First-principles data

Crystal & Symmetry & Case & measured & Functional & Remark & Electron effective mass [mₑ] \\
\hline
rubidium lithium tantalum oxide RbLiTa2O6 & Pmm2, no. 25 & - & - & LDA & - & 0.46 \\
Mg2Br3I & P3m1, no. 156 & - & - & r²SCAN & - & 0.30 \\
Mo2SSe3 & - & sheet, +1.5% biaxial strain in its plane & - & GFN1-xTB (tight binding) & - & 0.57 \\
hafnium zirconium titanium oxide HfZrTi2O8 & C2/m, no. 12 & +1% biaxial strain parallel to (100) & - & LAK & - & 1.04 \\
gallium aluminum antimonide GaAl2Sb3 & I-4m2, no. 119 & [001] axis strained uniaxially by -0.5% & - & PBE & - & 0.08 \\
Sn3GeO8 & C2/m, no. 12 & [100] axis strained uniaxially by -4.5% & - & PBEsol & - & 0.18 \\
orthorhombic zinc silicon nitride & Pna2_1, no. 33 & [100] axis strained uniaxially by +0.5% & - & r²SCAN & - & 0.34 \\
hexagonal tripotassium antimonide & - & pressure: 2 GPa & - & r²SCAN & - & 0.19 \\
Hf2ZrTiO8 & P-42m & +2.4% biaxial strain in the (001) plane, other dimensions held & - & PBEsol & doubtful & 2.67 \\
GaAl2N3 & P3m1 & - & - & SCAN & - & 0.30 \\
GeSi2N4 & Pm, no. 6 & - & - & GFN1-xTB (tight binding) & - & 0.88 \\
ScGe2SbTe5 & P3m1, no. 156 & - & - & GLLB-SC & - & 0.58 \\
Sc4InN5 & R-3m & +0.75% uniaxial strain along [11-20] & - & r²SCAN & doubtful & 0.42 \\
nitratine (NaNO3) & R-3c & at 4 GPa & - & r²SCAN & - & 2.72 \\
high quartz (silicon(IV) oxide) & - & (11-20) plane strained biaxially by +2%, remaining dimensions unchanged & SiO2 (amorphous): electron mass 0.5 m_e (film, tunnelling effective mass, thermally grown thin oxide, Fowler-Nordheim tunnelling) & r2SCAN+D4 & - & 0.52 \\
ZnCdGaIn3O8 & R3m, no. 160 & - & - & r²SCAN & - & 0.21 \\
Sr2HfSnO6 & I4/m & -1% uniaxial strain along [110] & - & PBE & - & 0.38 \\
Ge3Si7 & Imm2 & +1.6% biaxial strain in the (001) plane, other dimensions held & - & GFN1-xTB (tight binding) & doubtful: the gap is so narrow that the bands may be inverted & 0.25 \\
HfSiC2 & R3m, no. 160 & - & - & PBE & doubtful & 0.63 \\
Sr2ZrHfO6 & P4/mmm & - & - & LDA & - & 0.47 \\
cesium copper chloride CsCuCl2 & Cmcm, no. 63 & - & - & PBE & - & 0.36 \\
lead titanium hafnium oxide Pb2TiHfO6 & P4/mmm, no. 123 & pressure: 8 GPa & - & PBE & doubtful & 0.72 \\
GeSiN2O & P2_1, no. 4 & -0.75% biaxial strain parallel to (100) & - & PBE & - & 0.43 \\
h-boron nitride & - & pressure: 3 GPa & - & GLLB-SC & - & 0.57 \\